{"formula": "LaAuO2", "sg": "Immm, No. 71", "xc": "DFT (r2SCAN)", "V_zz(La) [×10²¹ V/m²]": 18.2, "quadrupole asymmetry parameter for lanthanum": 0.27, "size of the La NMR quadrupolar coupling C_Q [MHz]": 90.5, "highest La NQR frequency [MHz]": 19.2, "V_zz(O) [×10²¹ V/m²]": 9.52, "quadrupole asymmetry parameter for oxygen": 0.04}
{"formula": "CaSn2As2", "sg": "R-3m, No. 166", "xc": "r2SCAN+rVV10", "V_zz(Ca) [×10²¹ V/m²]": 0.34, "quadrupole asymmetry parameter for calcium": 0.00, "size of the Ca NMR quadrupolar coupling C_Q [MHz]": 0.336, "highest Ca NQR frequency [MHz]": 0.072, "V_zz(Sn) [×10²¹ V/m²]": -6.98, "quadrupole asymmetry parameter for tin": 0.00}
{"formula": "LaRh4Bi12", "sg": "Im-3, No. 204", "xc": "r2SCAN+rVV10", "V_zz(La) [×10²¹ V/m²]": 0.00, "V_zz(Bi) [×10²¹ V/m²]": -28.6, "quadrupole asymmetry parameter for bismuth": 0.35, "size of the Bi NMR quadrupolar coupling C_Q [MHz]": 292, "highest Bi NQR frequency [MHz]": 48.2}
{"formula": "ErGa", "sg": "Cmcm, No. 63", "xc": "DFT (r2SCAN)", "V_zz(Ga) [×10²¹ V/m²]": 3.25, "quadrupole asymmetry parameter for gallium": 1, "size of the Ga NMR quadrupolar coupling C_Q [MHz]": 13.5, "highest Ga NQR frequency [MHz]": 7.76}
{"formula": "Sr3Sn2S7", "sg": "Pbam", "xc": "DFT (r2SCAN)", "V_zz(Sn) [×10²¹ V/m²]": -7.02, "quadrupole asymmetry parameter for tin": 0.79}
{"formula": "Rb2NaAlP2", "sg": "Ibam, No. 72", "xc": "r2SCAN+rVV10", "V_zz(Rb) [×10²¹ V/m²]": -3.14, "quadrupole asymmetry parameter for rubidium": 0.46, "size of the Rb NMR quadrupolar coupling C_Q [MHz]": 10.1, "highest Rb NQR frequency [MHz]": 5.24, "V_zz(Na) [×10²¹ V/m²]": 1.32, "quadrupole asymmetry parameter for sodium": 0.67}
{"formula": "Ca2Rh3PtAs4", "sg": "P-4m2", "xc": "DFT (r2SCAN)", "V_zz(Ca) [×10²¹ V/m²]": 0.29, "quadrupole asymmetry parameter for calcium": 0.05, "size of the Ca NMR quadrupolar coupling C_Q [MHz]": 0.287, "highest Ca NQR frequency [MHz]": 0.061}
{"formula": "NiCuAl", "sg": "Pnma, No. 62", "xc": "DFT (r2SCAN)", "V_zz(Ni) [×10²¹ V/m²]": -2.63, "quadrupole asymmetry parameter for nickel": 0.10, "size of the Ni NMR quadrupolar coupling C_Q [MHz]": 10.3, "highest Ni NQR frequency [MHz]": 5.17, "V_zz(Cu) [×10²¹ V/m²]": 2.38, "quadrupole asymmetry parameter for copper": 0.37}
{"formula": "VPd14Pt", "sg": "P4/mmm, No. 123", "xc": "DFT (r2SCAN)", "V_zz(V) [×10²¹ V/m²]": -2.17, "quadrupole asymmetry parameter for vanadium": 0.00, "size of the V NMR quadrupolar coupling C_Q [MHz]": 2.73, "highest V NQR frequency [MHz]": 0.584}
{"formula": "MnNi2Cu", "sg": "I-4m2, No. 119", "xc": "DFT (r2SCAN)", "V_zz(Mn) [×10²¹ V/m²]": 0.81, "quadrupole asymmetry parameter for manganese": 0.00, "size of the Mn NMR quadrupolar coupling C_Q [MHz]": 6.48, "highest Mn NQR frequency [MHz]": 1.94, "V_zz(Cu) [×10²¹ V/m²]": -0.57, "quadrupole asymmetry parameter for copper": 0.34}
{"formula": "TlCu2MoCl8", "sg": "P-1", "xc": "r2SCAN+U+rVV10", "V_zz(Tl) [×10²¹ V/m²]": -10.4, "quadrupole asymmetry parameter for thallium": 0.29, "V_zz(Cu) [×10²¹ V/m²]": -7.78, "quadrupole asymmetry parameter for copper": 0.27, "size of the Cu NMR quadrupolar coupling C_Q [MHz]": 41.4, "highest Cu NQR frequency [MHz]": 20.9}
{"formula": "Ba2CuMn2F14", "sg": "C2/c, No. 15", "xc": "r2SCAN+U", "V_zz(Ba) [×10²¹ V/m²]": -7.65, "quadrupole asymmetry parameter for barium": 0.67, "size of the Ba NMR quadrupolar coupling C_Q [MHz]": 43.7, "highest Ba NQR frequency [MHz]": 23.4, "V_zz(Cu) [×10²¹ V/m²]": 16.4, "quadrupole asymmetry parameter for copper": 0.72}
{"formula": "K2BiInS4", "sg": "P2/m, No. 10", "xc": "r2SCAN+rVV10", "V_zz(Bi) [×10²¹ V/m²]": 2.29, "quadrupole asymmetry parameter for bismuth": 0.24, "size of the Bi NMR quadrupolar coupling C_Q [MHz]": 23.4, "highest Bi NQR frequency [MHz]": 3.88, "V_zz(In) [×10²¹ V/m²]": 2.00, "quadrupole asymmetry parameter for indium": 0.29}
{"formula": "V3Mo2Rh", "sg": "P4/mmm, No. 123", "xc": "DFT (r2SCAN)", "V_zz(Mo) [×10²¹ V/m²]": 3.78, "quadrupole asymmetry parameter for molybdenum": 0.00, "size of the Mo NMR quadrupolar coupling C_Q [MHz]": 2.01, "highest Mo NQR frequency [MHz]": 0.603, "V_zz(Rh) [×10²¹ V/m²]": -7.53, "quadrupole asymmetry parameter for rhodium": 0.00}
{"formula": "Ba3GeSe4", "sg": "Pm, No. 6", "xc": "r2SCAN+rVV10", "V_zz(Ge) [×10²¹ V/m²]": 4.22, "quadrupole asymmetry parameter for germanium": 0.89, "size of the Ge NMR quadrupolar coupling C_Q [MHz]": 20.0, "highest Ge NQR frequency [MHz]": 3.11}
{"formula": "CaRuRhGe2", "sg": "I-4m2, No. 119", "xc": "DFT (r2SCAN)", "V_zz(Ca) [×10²¹ V/m²]": -2.81, "quadrupole asymmetry parameter for calcium": 0.00, "size of the Ca NMR quadrupolar coupling C_Q [MHz]": 2.77, "highest Ca NQR frequency [MHz]": 0.594, "V_zz(Ru) [×10²¹ V/m²]": 2.12, "quadrupole asymmetry parameter for ruthenium": 0.00}
{"formula": "YRh5As2", "sg": "Immm, No. 71", "xc": "DFT (r2SCAN)", "V_zz(Y) [×10²¹ V/m²]": 5.74, "quadrupole asymmetry parameter for yttrium": 0.13, "V_zz(As) [×10²¹ V/m²]": 9.78, "quadrupole asymmetry parameter for arsenic": 0.45, "size of the As NMR quadrupolar coupling C_Q [MHz]": 73.5, "highest As NQR frequency [MHz]": 38.0}
{"formula": "Ba6Sr2RhAu", "sg": "Fm-3m, No. 225", "xc": "DFT (r2SCAN)", "V_zz(Au) [×10²¹ V/m²]": 0.00}
{"formula": "CaAu2Ga2", "sg": "I4/mmm, No. 139", "xc": "DFT (r2SCAN)", "V_zz(Ca) [×10²¹ V/m²]": 2.31, "quadrupole asymmetry parameter for calcium": 0.00, "size of the Ca NMR quadrupolar coupling C_Q [MHz]": 2.27, "highest Ca NQR frequency [MHz]": 0.487, "V_zz(Ga) [×10²¹ V/m²]": -2.68, "quadrupole asymmetry parameter for gallium": 0.00}
{"formula": "C9H10ClN3O", "sg": "P-1", "xc": "r2SCAN+rVV10", "V_zz(O) [×10²¹ V/m²]": -11.9, "quadrupole asymmetry parameter for oxygen": 0.90, "size of the O NMR quadrupolar coupling C_Q [MHz]": 7.35, "highest O NQR frequency [MHz]": 1.98, "V_zz(Cl) [×10²¹ V/m²]": 33.6, "quadrupole asymmetry parameter for chlorine": 0.15}
{"formula": "IrNb3Te6", "sg": "P6322, No. 182", "xc": "DFT (r2SCAN)", "V_zz(Te) [×10²¹ V/m²]": 22.6, "quadrupole asymmetry parameter for tellurium": 0.28}
{"formula": "Ti2CSe", "sg": "R3m, No. 160", "xc": "DFT (r2SCAN)", "V_zz(C) [×10²¹ V/m²]": 0.27, "quadrupole asymmetry parameter for carbon": 0.00, "V_zz(Se) [×10²¹ V/m²]": 5.67, "quadrupole asymmetry parameter for selenium": 0.00}
{"formula": "Ca4MgIn", "sg": "C2/m, No. 12", "xc": "DFT (r2SCAN)", "V_zz(Mg) [×10²¹ V/m²]": -0.53, "quadrupole asymmetry parameter for magnesium": 1, "size of the Mg NMR quadrupolar coupling C_Q [MHz]": 2.57, "highest Mg NQR frequency [MHz]": 0.679, "V_zz(In) [×10²¹ V/m²]": 5.01, "quadrupole asymmetry parameter for indium": 0.64}
{"formula": "AcMg2Au", "sg": "Cmcm", "xc": "DFT (r2SCAN)", "V_zz(Ac) [×10²¹ V/m²]": 19.4, "quadrupole asymmetry parameter for actinium": 0.34, "V_zz(Mg) [×10²¹ V/m²]": 0.72, "quadrupole asymmetry parameter for magnesium": 0.95, "size of the Mg NMR quadrupolar coupling C_Q [MHz]": 3.48, "highest Mg NQR frequency [MHz]": 0.928}
{"formula": "CaPt4Ge12", "sg": "Im-3, No. 204", "xc": "DFT (r2SCAN)", "V_zz(Ca) [×10²¹ V/m²]": 0.00, "V_zz(Ge) [×10²¹ V/m²]": 3.98, "quadrupole asymmetry parameter for germanium": 0.61, "size of the Ge NMR quadrupolar coupling C_Q [MHz]": 18.9, "highest Ge NQR frequency [MHz]": 3.05}
{"formula": "Ba3Fe2O5Te", "sg": "P4/mmm, No. 123", "xc": "DFT (r2SCAN)", "V_zz(Fe) [×10²¹ V/m²]": 3.75, "quadrupole asymmetry parameter for iron": 0.00, "V_zz(Te) [×10²¹ V/m²]": 19.7, "quadrupole asymmetry parameter for tellurium": 0.00}
{"formula": "Mg3WN3", "sg": "Cmcm", "xc": "DFT (r2SCAN)", "V_zz(W) [×10²¹ V/m²]": -72.7, "quadrupole asymmetry parameter for tungsten": 0.44}
{"formula": "TlZnCrF6", "sg": "P312", "xc": "r2SCAN+U", "V_zz(Cr) [×10²¹ V/m²]": 0.55, "quadrupole asymmetry parameter for chromium": 0.00, "size of the Cr NMR quadrupolar coupling C_Q [MHz]": 2.01, "highest Cr NQR frequency [MHz]": 1.00, "V_zz(F) [×10²¹ V/m²]": -6.97, "quadrupole asymmetry parameter for fluorine": 0.90}
{"formula": "TaNbGe2As2", "sg": "P4mm", "xc": "DFT (r2SCAN)", "V_zz(Ta) [×10²¹ V/m²]": -18.2, "quadrupole asymmetry parameter for tantalum": 0.00, "size of the Ta NMR quadrupolar coupling C_Q [MHz]": 1394, "highest Ta NQR frequency [MHz]": 299, "V_zz(Nb) [×10²¹ V/m²]": -6.78, "quadrupole asymmetry parameter for niobium": 0.00}
{"formula": "Tl4PbI6", "sg": "Pbam, No. 55", "xc": "r2SCAN+rVV10", "V_zz(Pb) [×10²¹ V/m²]": -4.52, "quadrupole asymmetry parameter for lead": 0.23}
{"formula": "Ba2Pd12Bi7", "sg": "P-3", "xc": "DFT (r2SCAN)", "V_zz(Ba) [×10²¹ V/m²]": 2.00, "quadrupole asymmetry parameter for barium": 0.00, "size of the Ba NMR quadrupolar coupling C_Q [MHz]": 11.4, "highest Ba NQR frequency [MHz]": 5.69}
{"formula": "Mg2Zn3Ga8", "sg": "C2/m, No. 12", "xc": "DFT (r2SCAN)", "V_zz(Mg) [×10²¹ V/m²]": -0.45, "quadrupole asymmetry parameter for magnesium": 0.91, "size of the Mg NMR quadrupolar coupling C_Q [MHz]": 2.14, "highest Mg NQR frequency [MHz]": 0.575}